Ru<sub>3</sub>Nb<sub>2</sub>Ti<sub>3</sub> (Cmmm, no. 65) was studied in PET-OMat-S (machine-learned potential), where its formation energy per atom equals -0.4 eV per atom.

Within DFT-r2SCAN, NiTa<sub>3</sub>O<sub>8</sub> (Cm, no. 8) is found to have a formation energy per atom of -2.7 eV per atom.

Within DFT-r2SCAN, ordered SrPdGe<sub>0.5</sub>Si<sub>0.5</sub> (P4mm, no. 99) is found to have a formation energy per atom of -0.7 eV per atom.

Al<sub>3</sub>Nb<sub>2</sub> (Cmcm, no. 63) was studied in DFT-r2SCAN, where its formation energy per atom equals -0.3 eV per atom.

NiRu<sub>2</sub>FeLa<sub>2</sub> (C2/m, no. 12) was studied in optPBE-vdW, where its formation energy per atom equals -0.2 eV per atom.

In<sub>2</sub>S<sub>2</sub>Te (Immm, no. 71) was studied in WC, where its formation energy per atom equals -0.4 eV per atom.

Within DFT-PBEsol, ScAgSe<sub>2</sub> (P3m1, no. 156) is found to have a formation energy per atom of -1.1 eV per atom.

Within MS1, Pd2AuIn (P4/mmm) is found to have a formation energy per atom of -0.5 eV per atom.